## Sc-Pt-In compound Sc4PtIn3 (#123), (110)-oriented surface, t_film = 11.4 Å
r2SCAN+SOC results
work function: 3.77 eV

## Mo-Cr compound MoCr4 (#87), (100)-oriented surface, t_film = 16.1 Å
DFT-HSE06 results
work function: 4.37 eV

## In4AsSb3(010) surface (#12), t_film = 10.4 Å
DFT-PBEsol results
work function: 4.43 eV

## Mn-Fe-Co compound Mn3Fe3Co (#160), (11-20)-oriented surface, t_film = 4.9 Å
DFT-PBEsol results
remark: not the ground state; doubtful
work function: 4.17 eV

## Mo-Cr compound Mo3Cr4 (#139), (110)-oriented surface, t_film = 10.5 Å
HISS results
work function: 4.72 eV

## ThBrCl (#11), two-dimensional crystal, 1-layer
r2SCAN+D3(BJ) results
work function: 4.77 eV

## RhMn3Te8 (rhodium manganese telluride), two-dimensional crystal
DFT-PBEsol results
work function: 4.71 eV

## Zr5Se4 (I4/m), (110) surface, 21.9 Å film
BEEF-vdW results
work function: 3.72 eV

## Mg-Pt-Pd compound Mg3PtPd (#63), (001)-oriented surface, t_film = 9.1 Å
rev-vdW-DF2 results
work function: 4.33 eV

## IrPd2Te6 (iridium palladium telluride) (#162), (10-10)-oriented surface, t_film = 6.2 Å
HISS results
work function: 5.21 eV

## Ni2CuAl4 (R-3m), (10-11) surface, 10.4 Å film
DFT-HSE06 results
work function: 4.30 eV

## PdRhLaSbAs, (100)-oriented slab, thickness ≈ 9 Å, indices referred to the ordered cell
WC results
work function: 4.15 eV

## MnGaGe (manganese gallium germanide) (#139), (100)-oriented surface, t_film = 7.8 Å
HSE12s results
work function: 4.19 eV

## NbVB (I4/mmm), (001) surface, 13.0 Å film
r2SCAN+D3(BJ) results
work function: 3.62 eV

## V-Mn-Al compound VMnAl2, (110)-oriented slab, ca. 12 Å thick
DFT-PBEsol results
work function: 4.66 eV

## Cr-Ru compound Cr4Ru (#87), (100)-oriented surface, t_film = 6.4 Å
DFT-r2SCAN results
work function: 4.32 eV

## Mg-Zr-Ir compound MgZr2Ir3 (#123), (110)-oriented surface, t_film = 9.3 Å
r2SCAN+SOC results
work function: 4.35 eV

## Sc-Pd compound Sc3Pd7 (#12), (100)-oriented surface, t_film = 14.1 Å
BEEF-vdW results
work function: 3.84 eV

## Ni3Si4 (C2/m), (010) surface, 5.4 Å film
AM05 results
work function: 4.68 eV

## SrPdZnSn2, (100) film, about 9 Å thick (on the ordered crystal's own axes), with Au for the outermost Pd
DFT-PBEsol results
work function: 3.99 eV

## V5Cr4Ni (P4/mmm), (101) surface, 8.5 Å film
HISS results
work function: 3.61 eV

## La-Ru-Sn compound La6RuSn2 (#189), (10-10)-oriented surface, t_film = 21.8 Å
r2SCAN+SOC results
work function: 2.43 eV

## Sc-Ni-Zn compound Sc3NiZn2 (#123), (110)-oriented surface, t_film = 9.1 Å
DFT-r2SCAN results
work function: 3.76 eV

## Y-Pt-Pd-In compound YPtPdIn (#216), (110)-oriented surface, t_film = 4.7 Å
r2SCAN+SOC results
work function: 3.31 eV